DFT results

According to r2SCAN+rVV10, orthorhombic silicon diselenide has a conduction-band effective mass of 0.69 m₀.
At the r2SCAN+U level, the strontium cobalt titanium oxide Sr4CoTiO8 (Cmmm, No. 65) shows a conduction-band effective mass of 4.50 m₀.
According to r2SCAN+U, MnTi(PO4)2 (P21/m) has a conduction-band effective mass of 13.00 m₀.
According to DFT-r2SCAN, RbK(BH4)2 (R-3m) has a conduction-band effective mass of 0.63 m₀.
At the r2SCAN+rVV10 level, potassium triselenide (K2Se3) (Cmc2_1, No. 36) shows a conduction-band effective mass of 0.50 m₀.
According to r2SCAN+rVV10, C12H8Br2N4Ni (Fdd2) has a conduction-band effective mass of 3.40 m₀.
At the r2SCAN+rVV10 level, Ba6Sb2AsN (P21/c) shows a conduction-band effective mass of 0.74 m₀.
At the r2SCAN+rVV10 level, CsHfPS5 (P-1) shows a conduction-band effective mass of 1.60 m₀.